DFT results

r²SCAN+D4 gives PrTeSe2 [Cmcm] a volume of 27 Å³/atom.